Computed values

Q: What does r²SCAN give for tetragonal Ga$_{5}$As$_{2}$Bi$_{3}$ (I-4m2, No. 119)?
A: The density of states within about 0.2 eV of the Fermi level is 0.042 states/eV per atom.

Task: estimate the r2SCAN+D3(BJ) result for monoclinic C$_{2}$H$_{6}$N$_{4}$Se$_{2}$ (P2$_{1}$/c, No. 14).
Answer: mean electron mass 3.67 electron masses

Task: estimate the r2SCAN+D3(BJ) result for trigonal Hf$_{4}$SnS$_{9}$Se (P3m1, No. 156) (4 GPa).
Answer: hole mass (harmonic mean over directions) 0.329 m_e

Task: estimate the MACE-MPA-0 (machine-learned potential) result for monoclinic Sr$_{5}$N$_{2}$Se$_{2}$ (C2/m, No. 12).
Answer: lowest optical phonon at the zone centre (negative if imaginary) 35.00 cm⁻¹

Task: estimate the PET-OMAD-S (machine-learned potential) result for SrSc2InGe (I4mm).
Answer: energy of formation -0.5 eV per atom

Q: What does M06-SX give for orthorhombic ZrAu$_{3}$ intermetallic (Pmmn, No. 59) (+3% biaxial strain parallel to (010))?
A: The calculated band gap is 0.0 eV.

Q: What does BLYP give for Ba2NbIrO6 (Fm-3m)?
A: The energy of formation is -2.6 eV per atom.

Task: estimate the SCAN+rVV10 result for wurtzite GaP (P6$_{3}$mc, No. 186).
Answer: mean electron mass 0.18 electron masses
Experimentally, GaP (F-43m) has an electron mass of 0.25 m_e (n-type, cyclotron mass, B along [100], pulsed-field cyclotron resonance).